DFT results

r²SCAN+rVV10 predicts that Au$_{2}$Na$_{3}$RbSb$_{2}$ [Pm] has an effective electron mass in the b direction of 0.10 m0, a conduction-band effective mass at 4° from the normal to the (001) plane of 0.39 m0 and an electron m* at 4° relative to the a axis of 0.74 m0.

r2SCAN gives La8PtIn2 [C2/m] an optical reflectivity R at 450 nm of 63 %, an optical reflectivity R at 550 nm of 62 %, an optical reflectivity R at 633 nm of 63 % and an optical reflectivity R at 650 nm of 63 %.

r²SCAN+rVV10 shifted to the HSE06 gap predicts that ordered SrTe$_{0.5}$Se$_{2.5}$ [P2$_{1}$2$_{1}$2] has a refractive index n along [100] at λ = 589 nm of 3.39, a real part of the refractive index for E ∥ b at 589 nm of 4.31 and a refractive index n in the crystallographic c direction at λ = 589 nm of 4.49.

r²SCAN+rVV10 predicts that Ba$_{2}$CaS$_{3}$ [Immm] has an effective mass of electrons of 0.45 m0.

r²SCAN+rVV10 predicts that At$_{3}$Cu$_{2}$ [Imm2] has a main component V$_{zz}$ of the EFG tensor at Cu of -1.05 ×10²¹ V/m², a η$_{Q}$(Cu) of 0.05, a Cu quadrupolar coupling constant C$_{Q}$ (absolute value) of 5.58 MHz and a frequency of the uppermost Cu NQR line of 2.79 MHz.

r2SCAN predicts that Al$_{2}$BaCu$_{5}$ [Immm] has a N(E$_{F}$) of 0.48 per eV per atom.

r2SCAN predicts that YFe2Al [Pmma] has a total magnetic moment per atom of 1.05 μ_B/atom.

r2SCAN predicts that NaO$_{6}$Rb$_{7}$Zn$_{2}$ [P$\bar{1}$] has an effective mass of electrons of 0.40 m0.

r2SCAN predicts that CuLaPb [P6$_{3}$/mmc] has an ε$_{1}$ at 633 nm of 1.9 and an optical dielectric constant (imaginary part, 633 nm) of 14.

r2SCAN gives Nb$_{2}$O$_{9}$Sr$_{3}$Zn [P$\bar{3}$m1] an effective mass of electrons of 0.97 m0.

r²SCAN+rVV10 shifted to the HSE06 gap predicts that C$_{14}$H$_{15}$N$_{3}$S [P$\bar{1}$] has a long-wavelength refractive index of 1.86, a high-frequency dielectric constant of 3.47, a n(589 nm) of 1.94, a birefringence Δn at long wavelengths of 0.307, a birefringence at 589 nm of 0.369 and a V$_{d}$ of 14.

r2SCAN predicts that LaTiIr [P4/nmm] has a ρ × λ (worst axis) of 10.9 ×10⁻¹⁶ Ω m².

r2SCAN gives Ag$_{8}$As$_{3}$S$_{16}$Sb$_{5}$ [P1] an average QTAIM charge of Ag of 0.46 e, an average QTAIM charge of Sb of 1.24 e, an average QTAIM charge of As of 0.84 e and an average QTAIM charge of S of -0.77 e.

r2SCAN gives AsFe$_{5}$ [Cmmm] a Drude plasma energy ħΩ_p of 4.85 eV, an RMS Fermi velocity of 4.11 ×10⁵ m/s, a product of electrical resistivity ρ and carrier mean free path λ of 10.6 ×10⁻¹⁶ Ω m², a smallest principal plasma frequency of 4.42 eV, an ω$_{p}$,max of 5.21 eV and a ρλ product along the best axis of 8.68 ×10⁻¹⁶ Ω m².

r²SCAN+rVV10 predicts that Cl$_{8}$H$_{2}$NaRe [P$\bar{1}$] has a Re quadrupolar coupling constant C$_{Q}$ (absolute value) of 897 MHz, a frequency of the uppermost Re NQR line of 265 MHz, a main component V$_{zz}$ of the EFG tensor at H of 2.25 ×10²¹ V/m², a η$_{Q}$(H) of 0.02, a H quadrupolar coupling constant C$_{Q}$ (absolute value) of 0.155 MHz and a frequency of the uppermost H NQR line of 0.117 MHz.

r2SCAN gives VGa2Al8 [C2/m] a ρ × λ (worst axis) of 20.5 ×10⁻¹⁶ Ω m².

r²SCAN+rVV10 gives ordered Sn$_{0.75}$Ge$_{0.25}$Te [P4/mmm] a CIE L* of 89, a CIELAB red-green coordinate a* of 4, a b* value of -1 and a C* (CIELAB color) of 4.

r2SCAN predicts that Ca$_{8}$InPt$_{2}$ [C2/m] has an elastic tensor component C$_{44}$ of 14.8 GPa, an elastic tensor component C$_{55}$ of 20.5 GPa, an elastic tensor component C$_{66}$ of 2.2 GPa, an elastic tensor component C$_{15}$ of -1.3 GPa, an elastic tensor component C$_{25}$ of -0.6 GPa and an elastic tensor component C$_{35}$ of -0.1 GPa.

r²SCAN+U+rVV10 predicts that AgCl$_{6}$MoTl [P2$_{1}$] has a total magnetic moment per atom of 0.22 μ_B/atom.

r2SCAN predicts that B$_{2}$FeRu$_{5}$Zr$_{2}$ [P4/mbm] has an elastic tensor component C$_{11}$ of 410 GPa, an elastic tensor component C$_{12}$ of 190 GPa, an elastic tensor component C$_{13}$ of 145 GPa, an elastic tensor component C$_{33}$ of 446 GPa, an elastic tensor component C$_{44}$ of 125 GPa and an elastic tensor component C$_{66}$ of 143 GPa.

r²SCAN+U gives NiO$_{8}$V$_{3}$Zn$_{2}$ [C2] an average QTAIM charge of Zn of 1.35 e, an average QTAIM charge of Ni of 1.31 e, an average QTAIM charge of V of 2.03 e and an average QTAIM charge of O of -1.26 e.

r2SCAN predicts that CeSn$_{3}$ [Pm$\bar{3}$m] has an average Bader volume per Ce atom of 21.9 Å^3 and an average Bader volume per Sn atom of 28.1 Å^3.

r²SCAN+rVV10 predicts that C$_{11}$H$_{8}$ClN$_{5}$O$_{7}$ [P$\bar{1}$] has an effective mass of electrons of 4.20 m0.

r2SCAN gives GaZn$_{2}$Zr$_{2}$ [P4/mbm] a N(E$_{F}$) of 0.50 per eV per atom.